[HSE06 ΔSCF on r2SCAN+rVV10 geometries] Si(111) slab with every first-layer Si singly terminated by H, surface Si atom (bonded to 3 Si, and to O of the adsorbate; level with the adsorbate-free surface's top heavy atom) beside reacted acetic acid (turned into C2H5O2 (with H from the slab, on Si)), coverage 0.87 per nm² (remark: other products may be lower): core-level Si 2p3/2 binding energy (from the vacuum level of the adsorbate-free surface, calibrated to one measured line) = 104.85 eV, core-level Si 2p3/2 binding-energy shift (relative to the substrate's own line) = 0.79 eV
[r2SCAN ΔSCF on r2SCAN+rVV10 geometries] dried amorphous SiO₂ substrate with exposed, strained silicon sites and 1.4 × 10¹⁴ free OH groups per cm², surface Si atom (bonded to H and 3 O; 1.4 Å below the adsorbate-free surface's top heavy atom) beside reacted SiHMe3 (split into C3H9Si (on O) and H (on Si)), coverage 0.69 per nm² (remark: its lab check passed, but had no case like this; one small patch, and a learned potential made the glass; the surface is metastable, as it has a lower form; other products may be lower): core-level Si 2p3/2 binding energy (from the vacuum level of the adsorbate-free surface, calibrated to one measured line) = 108.54 eV, core-level Si 2p3/2 binding-energy shift (relative to the substrate's own line) = -0.27 eV, initial-state part of the Si 2p3/2 shift (relative to the substrate's own line) = -0.33 eV, final-state (screening) part of the Si 2p3/2 shift (relative to the substrate's own line) = 0.06 eV